1. near-interfacial O vacancy in the HfO2/InP(001) heterostructure (In-terminated substrate), 0.3 Å into the amorphous HfO2 from interface 1, the upper cation-terminated (001) face of InP against HfO2, at a site bonded to 1 Hf + 2 In: HISS (remark: one site in one model; one charge is only metastable; includes a wider rearrangement of the stack; not converged with the cell's size; a lower structure may be missing; the same calculation in HSE06 missed its lab check) thermodynamic charge transition level ε(+2/+1) referenced to the InP valence band maximum 2.14 eV
2. In vacancy in the interfacial region of pseudomorphic In0.5Ga0.5As on InP(001), d = 5.1 Å from interface 1 into In0.5Ga0.5As, NN: 4 As: HSE06 hybrid DFT (remark: one site in one model; a metastable level; the defect moves or rebonds away from this site; this method missed its lab check) thermodynamic charge transition level ε(0/-1) referenced to the InP valence band maximum 0.77 eV, thermodynamic transition level (0/-1), energy below the conduction band edge of InP 0.55 eV
3. missing In atom near the Al2O3/InP(001) interface, In-terminated on the InP side, 9.4 Å into the InP from interface 2, the lower cation-terminated (001) face of InP against Al2O3, at a site bonded to 4 P: r2SCAN meta-GGA (remark: one site in one model; one charge is only metastable; the defect moves or rebonds away from this site; the same calculation in HSE06 missed its lab check) thermodynamic charge transition level ε(0/-1) referenced to the InP valence band maximum 1.02 eV